Computed values

DFT (PBEsol) run on PbZn4S2Te3 in Cm, on the lattice of CdZn4S2Te3 (remark: doubtful) finished: electron effective mass = 0.46 m_0
DFT (r2SCAN) run on CuRbCs4Sb2 in No. 166, +1% [1-100] uniaxial strain finished: electron effective mass = 0.23 m_0
BLYP run on perovskite TaKO3 finished: electron effective mass = 0.41 m_0 [experiment: electron mass 0.8 m_e (perovskite, density-of-states, Seebeck coefficient)]
DFT (r2SCAN) run on HfPbN2 in No. 129 finished: electron effective mass = 0.23 m_0
DFT (PBEsol) run on CsTaAs2O8 in C2/m, +0.5% biaxial strain in the (010) plane finished: electron effective mass = 0.97 m_0
hybrid DFT (HSE06) run on In2Al2BaO7 in No. 176, pressure: 4.5 GPa finished: electron effective mass = 0.38 m_0
DFT (r2SCAN) run on InAl2GaP3Sb in Ima2 finished: electron effective mass = 0.22 m_0
DFT (PBEsol) run on Be2ZnS2Se in No. 21 finished: electron effective mass = 0.29 m_0
DFT (r2SCAN) run on Ti4Bi2NaCsO12 in No. 38, biaxial ε_∥ = -1.5%, (001) plane (remark: doubtful) finished: electron effective mass = 0.57 m_0
HLE17 run on Zn3SeTe2 in No. 21 finished: electron effective mass = 0.09 m_0
DFT (r2SCAN) run on Cs2CoSeSF in Cm, -1% uniaxial strain along [11-20] (remark: doubtful) finished: electron effective mass = 0.92 m_0
DFT (r2SCAN) run on C10H8Cl2CuI2N2 in P-1, +1.5% uniaxial strain along [100], other dimensions held (remark: doubtful) finished: electron effective mass = 3.20 m_0
WC run on orthorhombic tridymite (SiO2) in No. 20, ε = +2% along [100], all other strain components zero finished: electron effective mass = 1.41 m_0 [experiment: SiO2 (amorphous): electron mass 0.5 m_e (film, tunnelling effective mass, thermally grown thin oxide, Fowler-Nordheim tunnelling)]
DFT (PBEsol) run on Ga2Zn3Se6 in No. 146, biaxial ε_∥ = +1%, (10-10) plane finished: electron effective mass = 0.13 m_0
DFT (PBEsol) run on Mg2BeCd2HgTe6 in Pm finished: electron effective mass = 0.11 m_0
MGGAC run on TiPbAs2O8 in No. 12, biaxial ε_∥ = +1.5%, (010) plane (remark: doubtful) finished: electron effective mass = 1.48 m_0